Simulation summary

V2C/N-terminated diamond(001) interface; r2SCAN with HSE06 band edges (remark: this method failed its lab check); electron barrier 3.41 eV; hole barrier 1.88 eV
cubic La(111)/cubic Cs2SnCl6(111) stack; r2SCAN+rVV10; shortest distance across 2.94 Å; interface dipole -0.13 eV
Hf/GaP(001) interface; r²SCAN; interface energy -1.46 J/m²
hexagonal AgCoO2(0001)/hexagonal MoSe2(0001) stack; r2SCAN+rVV10; work of separation 0.98 J/m²; shortest distance across 2.42 Å; interface dipole -0.35 eV
AlGaP (Al content 87.5%)/AlGaP (Al content 56.25%) heterojunction, (001) orientation, at the in-plane lattice constant of AlP; HSE06 + SOC; electron barrier from the first layer into the second 0.166 eV; hole barrier from the first layer into the second -0.192 eV; calculated first layer's gap 2.240 eV; calculated second layer's gap 2.214 eV
cubic TaC(100)/SiC(110) [F-43m] stack; r2SCAN+rVV10 (remark: this method failed a lab check: work of separation); work of separation 2.11 J/m²
cubic ZnTe(100)/chalcopyrite CuAlTe2(001) stack, coincidence cell 3; r2SCAN+rVV10; work of separation 1.72 J/m²; shortest distance across 2.56 Å; interface dipole 0.04 eV
a-Al0.9Ti0.1O1.55/4H-SiC interface; r2SCAN with hybrid band edges (remark: a learned potential made the glass); hole barrier 3.093 eV